Computed values

Within PBEsol, Ag3Au3H4F2 (Cm) is found to have an electron effective mass m* of 0.22 m_0. Be₃ZnAt₈ (C2, No. 5) was studied in optB86b-vdW (remark: doubtful), where its electron effective mass m* equals 0.27 m_0. CsPOBrCl₃ (P1, No. 1) was studied in PBEsol (remark: doubtful), where its electron effective mass m* equals 3.35 m_0. Within r²SCAN, Ba₂LaAuO₆ (Fm3̄m, No. 225) (remark: doubtful) is found to have an electron effective mass m* of 0.42 m_0. KCu3SSe (P3m1) was studied in HSE03, where its electron effective mass m* equals 0.47 m_0. Within BLYP, NaYBi₂O₆ (R3, No. 146) is found to have an electron effective mass m* of 0.63 m_0. Within r2SCAN+D3(BJ), In₂Ga₂Al₃As₇ (R3m, No. 160) is found to have an electron effective mass m* of 0.08 m_0. Within r²SCAN, Pb₂Zn₂S₃Te (P3m1, No. 156) is found to have an electron effective mass m* of 0.51 m_0. Within N12, Mg₂CdZnO₄ (R3̄m, No. 166) is found to have an electron effective mass m* of 0.30 m_0. Within r²SCAN, K2SeS (P63mc) is found to have an electron effective mass m* of 0.57 m_0. ScAlTa₂O₈ (P2/m, No. 10) was studied in HLE17 (remark: doubtful), where its electron effective mass m* equals 1.16 m_0. Within r²SCAN, MgGa₂SeS₂Te (P1, No. 1) is found to have an electron effective mass m* of 0.25 m_0.